DFT results

When the breaking of the germanium-germanium bond in GeH(GeH3)(OH)-GeH3 (a molecular model of germanium) by the NH2O⁻ ion in water (3 further explicit waters, etchant at 1 mol/L, associative path) is calculated with r²SCAN-D4/SMD//B3LYP-D4 (remark: this method missed its lab check; the vibrations don't confirm a saddle), the Gibbs free energy of TS2 (Ge–Ge bond cleavage) relative to the separated reactants at 25 °C is 68.4 kJ/mol.
We ran r²SCAN with a full core hole on an O atom (neighbours Ga at 1.84 Å (which has 4 O), Ga at 1.89 Å (5 O), Zn at 1.94 Å (4 O)) in amorphous oxide with a metal composition of In:Ga:Zn = 2:3:1 (defect-free, quenched sample 3, 1 eV broadening, energy scale calibrated to ZnO's measured peak) (remark: such values missed their lab check; a learned potential made the glass) and found that its oxygen K-edge photoabsorption onset (defined by σ reaching 0.25 Mb) is 532.65 eV, its intensity-weighted mean energy of the O K-edge absorption (528–548 eV) is 538.82 eV, its E_peak (O K-edge XAS, peak 1 of 3) is 535.4 eV, its E_peak (O K-edge XAS, 2nd of 3 peaks) is 540.7 eV and its position of the 3rd of 3 oxygen K-edge X-ray absorption peaks is 546.5 eV.
We ran HSE06 on interstitial O near the interface of SiO2 on 4H-SiC(1-100) (0.1 Å into the amorphous SiO2 from interface 2, bonded to 3 Si at charge +2, bonded to 2 Si at charge -2) (remark: one site in one model; includes a wider rearrangement of the stack; the defect moves or rebonds away from this site; this method missed its lab check; includes rebonding) and found that its fixed-geometry +1 → 0 level above the valence-band edge of 4H-SiC is 2.85 eV, its Franck-Condon relaxation energy in charge state 0 after the vertical transition from +1 is 1.67 eV, its fixed-geometry 0 → +1 level above the valence-band edge of 4H-SiC is -0.09 eV, its Franck-Condon relaxation energy in charge state +1 after the vertical transition from 0 is 1.27 eV and its total mass-weighted displacement, +1/0 is 13.0 amu^½ Å.
We ran RPBE//r²SCAN+rVV10 on the etch step (*N)(*O)2Si(NH2) + HF(g) + H2O(g) → (*N)(*O)2SiF + H2O(g) + NH3(g) (HF replacing NH2, with H2O as the proton's relay) on a-Si2N2O slab carrying 1.7 NH2, 3.4 OH and 3.4 NH per nm² of surface (at the Si that starts bonded to O at 1.63, O at 1.64, N at 1.71 and N at 1.72 Å, whose 1.71 Å bond breaks, 1.18 nm² cell) (remark: r2SCAN+rVV10 missed its lab check on barriers; its edge-sharing tetrahedra may be unusually reactive; one patch of a glass that a learned potential made; one site of one small amorphous model; the surface is metastable, as it has a lower form) and found that its E_act (adsorbed reactants → TS) is 0.89 eV and its maximum energy increase from any state to any later state along the reaction path, counting desorption is 0.89 eV.
We ran LAK on r²SCAN geometries on an H atom (of a hydroxyl; nearest O at 0.964 and 2.33 Å; its O has Ga at 1.87 Å (which has 5 O), Ga at 1.98 Å (5 O)) at interstitial H (charge +1; as a hydroxyl; nearest metals Ga at 2.5 Å, Ga at 2.5 Å, Ga at 2.8 Å, Ga at 2.8 Å and In at 3.0 Å) in amorphous oxide with a metal composition of In:Ga:Zn = 1:4:1 (remark: such values missed their lab check, which had only other elements; a learned potential made the glass) and found that its ²H quadrupole coupling constant C_Q is 0.305 MHz and its EFG asymmetry parameter η is 0.04.
When Ti diffusion along the Σ5(310)[001] STGB in fcc Rh is calculated with r2SCAN (remark: this method missed its lab check), the E(substitutional Ti) − E(most stable Ti state there) is 0.00 eV and the energy penalty for Ti as an interstitial or interstitialcy relative to its most stable state there is 1.12 eV.
We ran B3LYP-D4/C-PCM on the second transition state in the aqueous cleavage of the Si-Si bond of Si(SiH3)F2-SiH3 (a cluster model of silicon) by OH⁻ (no further explicit waters, etchant at 1 mol/L, associative path; at this point: Si-Si breaks) and found that its silicon–silicon separation along the bond to the leaving group is 3.398 Å and its imaginary frequency magnitude is 91 cm⁻¹.
When adsorbed Mn cluster of size n = 3 on Al(111) (lowest form found, unreacted with the surface) is calculated with PBEsol (remark: the same calculation in r2SCAN+rVV10 missed its lab check; rests on an intact structure that is metastable against reacting with the surface), the E_detach (one atom to an isolated adatom) is 1.23 eV.
When an O vacancy with added 2 H near the interface of SiO2 on the polar faces of Al0.25Ga0.75N (1.0 Å into the amorphous SiO2 from interface 1, the metal face, (0001), of Al0.25Ga0.75N against SiO2) is calculated with HSE06 (remark: one site in one model; includes a wider rearrangement of the stack; not checked against measurements), the reaction energy ΔE of passivation by atom exchange with H2 molecules, for a Fermi level in the middle of the Al0.25Ga0.75N band gap (ΔE < 0 if exothermic) is -1.15 eV.
When a K substitutional on Ir in IrAl (#221) is calculated with RPBE on r²SCAN geometries (remark: not checked against measurements), the dissolution energy of K with elemental bulk K and Ir as reference states is 6.40 eV.
We ran r2SCAN on an O atom (bonded to 1 In and 2 Ga; 1.69 Å from the defect) at interstitial H (charge +1; as a hydroxyl; nearest metals Ga at 2.5 Å, In at 2.6 Å, Ga at 2.6 Å, In at 2.7 Å and In at 2.8 Å) in amorphous oxide with a metal composition of In:Ga:Zn = 3:2:1 (remark: not checked against measurements; a learned potential made the glass; without the cell's charged background, about 0.2 eV higher per unit of positive charge; with the core hole its sign may differ) and found that its ΔE_B(O 1s, initial state) with respect to the pristine-film O average is -0.09 eV and its initial-state ΔBE(O 1s) vs. the same atom without the defect is -0.04 eV.
We ran RPBE//rev-vdW-DF2 on RuH2(PF3)4* dissociation to RuH(PF3)4* + H* on the (100) face of Al-terminated RuAl carrying 4.3 C2H5 per nm² (1.61 nm² cell) (remark: the program warned about an electronic state) and found that its transition-state energy relative to the gas-phase reactant is 3.34 eV.
We ran PBEsol ΔSCF on r²SCAN+rVV10 geometries on a C atom (in C3H9Si; bonded to 3 H and Si; one of 3 alike) of the adsorbed product of the step SiHMe3 → SiMe3* + H* on bare Co(0001) (coverage 1.19 per nm²) (remark: not checked against measurements; the product may have lower forms) and found that its core-level C 1s binding-energy shift (relative to C bonded to 3 H and Si in gaseous SiHMe3, after adding the adsorbate-free surface's work function) is -1.47 eV.
When a near-interface O vacancy with 2 N substituting for 2 adjacent O in model 2 of a-SiO2 on a-InGaZnO4 (6.6 Å into the amorphous InGaZnO4 from interface 1) is calculated with HISS (remark: one site in one model; a nearby site is lower; a lower state of another sort isn't counted; a lower structure may be missing; involves a charge at which two N have bonded as N2 or its anion; includes a wider rearrangement of the stack; an unsure charge correction; not checked against measurements), the passivation energy E_pass with N2 and O2 molecules as atom reservoirs, negative for exothermic, at mid-gap E_F of amorphous InGaZnO4 is -0.28 eV.
When an O atom (neighbours Zn at 1.91 Å (which has 4 O), Zn at 1.94 Å (4 O), In at 2.13 Å (6 O)) in amorphous oxide of In and Zn in the atomic ratio 2:1 (defect-free, quenched sample 3, rearranged to a lower form, 1 eV broadening, energy scale calibrated to ZnO's measured peak) is calculated with LAK with a full core hole on r²SCAN geometries (remark: not checked against measurements; a learned potential made the glass), the X-ray absorption cross-section σ at O K-edge peak 1 of 2 is 0.98 Mb and the O K-edge XAS peak cross-section (peak 2 of 2) is 0.64 Mb.
We ran r²SCAN+rVV10 on r²SCAN geometries on (111) cleavage of aluminium antimonide (#216) (cut between atomic planes 2.67 Å apart, with Al outermost on one side and Sb on the other) (remark: not checked against measurements) and found that its ideal cleavage strength (rigid separation, estimated at the opening where the r2SCAN stress peaks) is 13.6 GPa.